At the N12-SX level, a (101̄0) slab of MgCd₂S₃ (~10 Å thick ({211} of the parent cubic lattice)) shows a calculated band gap of 1.50 eV.
According to DFT (PBEsol), the (101) facet of Ca₄PtAu in P4/mmm (16.2 Å slab) has a calculated band gap of 0.00 eV.
At the BEEF-vdW level, the (110) surface of Ti2RuAu in P4/mmm (6.4 Å film) shows a calculated band gap of 0.00 eV.
According to HISS, the (100) facet of Li₂SrAsH in Cmcm (4.2 Å slab) has a calculated band gap of 2.25 eV.
At the r2SCAN+SOC level, AuAg in Pmma shows a calculated band gap of 0.00 eV.
According to hybrid DFT (HSE06), the (010) facet of ScGaN₂ in Cm (6.7 Å slab) has a calculated band gap of 2.73 eV.
At the HISS level, La₄In₂O in I4/mmm shows a calculated band gap of 0.00 eV.
At the DFT (r2SCAN) level, the (100) facet of Zr₂Al₃ in Fdd2 (9.6 Å slab) shows a calculated band gap of 0.00 eV.
At the DFT (PBEsol) level, Mn₄AlGa₃Ge₄ in I4mm shows a calculated band gap of 0.00 eV.
At the rSCAN level, LaPd6Sb in P4/mmm shows a calculated band gap of 0.00 eV.
At the hybrid DFT (HSE06) level, the (100) facet of Sc₃GeN in P4/mbm (9.1 Å slab) shows a calculated band gap of 0.00 eV.
At the hybrid DFT (HSE06) level, Ta₅Mo₃ in P4/mmm shows a calculated band gap of 0.00 eV.
According to hybrid DFT (HSE06), the (112̄0) facet of Ti₄C₂GeSn in P6̄m2 (4.7 Å slab) has a calculated band gap of 0.00 eV.
At the hybrid DFT (HSE06) level, the (110) facet of WPt₄ in I4/m (13.2 Å slab) shows a calculated band gap of 0.00 eV.
According to v2-sregTM, IrNi₅Cu₂ in Immm has a calculated band gap of 0.00 eV.
According to hybrid DFT (HSE06), LiMg₂Ni₃H₉ in P3̄m1 has a calculated band gap of 0.00 eV.